{"compound": "Ce2Ru2Pb", "space_group": "Cmmm", "system": "99Ru Mössbauer spectrum", "method": "r2SCAN meta-GGA", "isomer shift against Ru metal (Ru) [mm/s]": -0.09, "quadrupole coupling (Ru) [mm/s]": -1.24, "field gradient Vzz (Ru) [×10²¹ V/m²]": -16.1, "field gradient's asymmetry (Ru)": 0.32}
{"compound": "Sc-Ru-Pd compound Sc₄RuPd₃", "space_group": "P4/mmm", "system": "99Ru Mössbauer spectrum", "method": "r2SCAN meta-GGA", "isomer shift against Ru metal (Ru) [mm/s]": -0.06, "quadrupole coupling (Ru) [mm/s]": 0.45, "field gradient Vzz (Ru) [×10²¹ V/m²]": 5.83, "field gradient's asymmetry (Ru)": 0.00}
{"compound": "Ni₂RuZnC (nickel ruthenium zinc carbide)", "space_group": "P4/mmm", "system": "99Ru Mössbauer spectrum", "method": "r2SCAN meta-GGA", "isomer shift against Ru metal (Ru) [mm/s]": -0.45, "quadrupole coupling (Ru) [mm/s]": -0.50, "field gradient Vzz (Ru) [×10²¹ V/m²]": -6.40, "field gradient's asymmetry (Ru)": 0.00}
{"compound": "Ru2InSi", "space_group": "P4/mmm", "system": "99Ru Mössbauer spectrum", "method": "r2SCAN meta-GGA", "isomer shift against Ru metal (Ru) [mm/s]": -0.56, "quadrupole coupling (Ru) [mm/s]": 0.20, "field gradient Vzz (Ru) [×10²¹ V/m²]": 2.64, "field gradient's asymmetry (Ru)": 0.00}
{"compound": "Y-Mg-Ru compound Y₉Mg₄Ru", "space_group": "P6₃/mmc", "system": "99Ru Mössbauer spectrum", "method": "r2SCAN meta-GGA", "isomer shift against Ru metal (Ru) [mm/s]": 0.31, "quadrupole coupling (Ru) [mm/s]": 0.82, "field gradient Vzz (Ru) [×10²¹ V/m²]": 10.6, "field gradient's asymmetry (Ru)": 0.00}
{"compound": "MnRuZn2", "space_group": "I4/mmm", "system": "99Ru Mössbauer spectrum", "method": "r2SCAN meta-GGA", "isomer shift against Ru metal (Ru) [mm/s]": -0.39, "quadrupole coupling (Ru) [mm/s]": -0.32, "field gradient Vzz (Ru) [×10²¹ V/m²]": -4.10, "field gradient's asymmetry (Ru)": 0.00}
{"compound": "Pa-Ru-Rh-Ga compound Pa₃Ru₂RhGa₃", "space_group": "P6̄2m", "system": "99Ru Mössbauer spectrum", "method": "r2SCAN meta-GGA", "isomer shift against Ru metal (Ru) [mm/s]": 0.17, "quadrupole coupling (Ru) [mm/s]": 1.26, "field gradient Vzz (Ru) [×10²¹ V/m²]": 16.2, "field gradient's asymmetry (Ru)": 0.00}
{"compound": "La-Ru-Al compound LaRuAl₄", "space_group": "Pmma", "system": "99Ru Mössbauer spectrum", "method": "r2SCAN meta-GGA", "isomer shift against Ru metal (Ru) [mm/s]": -0.22, "quadrupole coupling (Ru) [mm/s]": -0.22, "field gradient Vzz (Ru) [×10²¹ V/m²]": -2.90, "field gradient's asymmetry (Ru)": 0.55}
{"compound": "Ba₃ZnRu₂O₉ (barium zinc ruthenium oxide)", "space_group": "P6₃/mmc", "system": "99Ru Mössbauer spectrum", "method": "r2SCAN meta-GGA", "isomer shift against Ru metal (Ru) [mm/s]": 0.02, "quadrupole coupling (Ru) [mm/s]": -0.05, "field gradient Vzz (Ru) [×10²¹ V/m²]": -0.60, "field gradient's asymmetry (Ru)": 0.00}
{"compound": "YRuSb (yttrium ruthenium antimonide)", "space_group": "Pnma", "system": "99Ru Mössbauer spectrum", "method": "r2SCAN meta-GGA", "isomer shift against Ru metal (Ru) [mm/s]": -0.58, "quadrupole coupling (Ru) [mm/s]": 0.57, "field gradient Vzz (Ru) [×10²¹ V/m²]": 7.37, "field gradient's asymmetry (Ru)": 0.84}
{"compound": "Sc-Ru-Cu-Zn compound Sc₄RuCu₂Zn", "space_group": "R3̄m", "system": "99Ru Mössbauer spectrum", "method": "r2SCAN meta-GGA", "isomer shift against Ru metal (Ru) [mm/s]": 0.15, "quadrupole coupling (Ru) [mm/s]": 0.12, "field gradient Vzz (Ru) [×10²¹ V/m²]": 1.59, "field gradient's asymmetry (Ru)": 0.00}
{"compound": "BaCoRuGe₂ (barium cobalt ruthenium germanide)", "space_group": "I4̄m2", "system": "99Ru Mössbauer spectrum", "method": "r2SCAN meta-GGA", "isomer shift against Ru metal (Ru) [mm/s]": -0.38, "quadrupole coupling (Ru) [mm/s]": 0.24, "field gradient Vzz (Ru) [×10²¹ V/m²]": 3.07, "field gradient's asymmetry (Ru)": 0.09}